Calculated properties

compound & system & theory & remark & result \\
\hline
amorphous Al$_2$O$_3$ surface with an OH density of 7.2 nm⁻² & reaction [C4H7O2]* + MoO2Cl2 → Cl* + [C4H7O2]MoO2Cl* at a full inhibitor layer of butanoic acid (bound by nPrCOOH + OH* → C4H7O2* + H2O; 4.5 per nm²), lateral cell area: 1.11 nm² & r²SCAN+rVV10 & an unconfirmed saddle; one patch of a glass that a learned potential made; the slab has a lower form & QTAIM charge of the reacting Al atom at the transition state 2.58 e; QTAIM charge of the reacting O atom at the transition state -1.30 e; QTAIM charge of the reacting Mo atom at the transition state 2.54 e; QTAIM charge of the reacting Cl atom at the transition state -0.60 e \\
AlN(10-10), with one NH2 on each top Al and one H on each top N & reaction N-AlEt2* + NH3 + NH3 → N-AlEt(NH2)* + C2H6 + NH3 (co-reactant's ligand exchange; following N-H* + AlEt3 → N-AlEt2* + C2H6; the grafted Al is bonded to one N and one NH2 of the surface), 0.93 nm² cell & r²SCAN+rVV10 & - & q$_B$(reacting Al, TS) 2.47 e; q$_B$(reacting C, TS) -0.50 e \\